Simulation summary

Q: What does r2SCAN give for LiAlS2 [I-42d]?
A: The mass per unit volume is 2.06 g/cm3, the energy above the lowest-energy combination of other phases is -87 meV atom⁻¹ and the cohesive energy Ec is 4.24 eV atom⁻¹.

Q: What does PBE give for Cs2TaTe3 [Imm2]?
A: The average volume per atom is 41 Å³ per atom.

Task: estimate the PBEsol+U+V result for FeNbCl6 [C2] (element: Nb).
Answer: average linear-response Hubbard U 2.97 eV, average intersite interaction V with the ligands from linear-response theory 0.29 eV and d character of the VBM (PBEsol+U+V) 63 %

Task: estimate the r²SCAN+rVV10 result for RbMn2AlO6 [P-31c] (remark: the magnetic order is undecided).
Answer: largest local moment 2.54 Bohr magnetons, magnetization 0.50 T and energy of the lowest non-ferromagnetic order relative to the ferromagnetic state 0.0 meV per magnetic atom